First-principles data

Formula & Case & Functional & Remark & Reaction threshold energy from thermochemistry at 0 K [eV] \\
\hline
the gas-phase dissociative electron attachment e⁻ + Co(CO)(NO)(CNMe) → Co(CO)(CNMe)⁻ + NO & CNMe: methyl isocyanide & CCSD(T)//ωB97X-D3(BJ) & not checked against measurements; some of this molecule's thresholds have a large triples correction; a ground state's spin is unsure & 1.28 \\
formation of the NH₃⁺/GeCl₄⁻ ion pair in electron collisions with free GeCl₄(NH₃) molecules & - & CCSD(T)//ωB97X-D3(BJ) & not checked against measurements & 8.49 \\